DFT results

A vanadium-on-Hf substitution in GeHfO$_{3}$ (R3m) (1 out of 9) was studied in B3LYP (remark: doubtful), where its theoretical maximum gap around the Fermi energy equals 3.054 eV.

Within r2SCAN meta-GGA, LaPt$_{2}$SnP (P4/nmm) is found to have a formation enthalpy of -1.1 eV per atom.

A (110)-oriented surface of SrCaAg (C2/m) (8.1 Å thin film) was studied in HSE06 hybrid DFT, where its theoretical band gap equals 0.0 eV.

A sheet of GeSeTe (P21/m) (1 layer) was studied in rVV10, where its theoretical direct band gap equals 0.294 eV.